interface of In<sub>0.1875</sub>Al<sub>0.125</sub>Ga<sub>0.6875</sub>As with GaAs<sub>1−x</sub>Sb<sub>x</sub> (x = 0.25) grown on GaAs(001) by HSE06 + spin-orbit coupling -> conduction band offset of the second layer with respect to the first layer 0.0848 eV, valence band offset of the first layer with respect to the second layer -0.373 eV, calculated E<sub>g</sub>(first layer) 1.23 eV, calculated E<sub>g</sub>(second layer) 0.941 eV
hexagonal Ta<sub>4</sub>AlC<sub>3</sub>(0001) covered by rhombohedral Y<sub>2</sub>C(0001) by r²SCAN+rVV10 -> work of interfacial separation 2.96 J/m^2, d<sub>min</sub> (film–substrate) 3.03 Å, contact potential difference -0.402 eV
1L-HfSe<sub>2</sub>/1L-MoTe<sub>2</sub> by r²SCAN+rVV10 with HSE06 band edges -> conduction band offset of the top layer with respect to the bottom layer -0.952 eV
hexagonal NbSi<sub>2</sub>(10-10) on top of cubic BAs(110) by r²SCAN+rVV10 with HSE06 band edges (remark: this method failed a lab check: a barrier's change between two metals on one substrate) -> n-type Schottky barrier height 1.45 eV, p-type Schottky barrier height 0.308 eV
ZrTa3Re4 (space group Im-3m), substrate: Cu(111) by DFT (r2SCAN) -> strain ε at the optimal simple lattice match with Cu(111) 21.2 %, minimum coincidence cell area A<sub>min</sub> on Cu(111) (misfit ≤ 2%) 72 Å²
hexagonal BN(0001) covered by tetragonal ScVO<sub>4</sub>(101) by r²SCAN+rVV10 -> work of interfacial separation 0.421 J/m^2, d<sub>min</sub> (film–substrate) 2.72 Å, interface dipole Δ 0.498 eV
β-Ba<sub>2</sub>TiO<sub>4</sub>(10-1) covered by hexagonal Ti(0001) by r²SCAN+rVV10 (remark: this method failed a lab check: work of separation) -> work of interfacial separation 2.15 J/m^2
tetragonal Th<sub>4</sub>Cr<sub>2</sub>Co<sub>2</sub>Si<sub>6</sub>CSe<sub>2</sub> (space group I4/mmm) by DFT (r2SCAN) (remark: the magnetic order is undecided) -> maximum on-site magnetic moment 1.67 μB, volume magnetization μ<sub>0M</sub> 0.14 T, spin polarization ratio at the Fermi energy (absolute value) 24 %, energy gain of the FM state over the most stable alternative spin configuration 1 meV per magnetic atom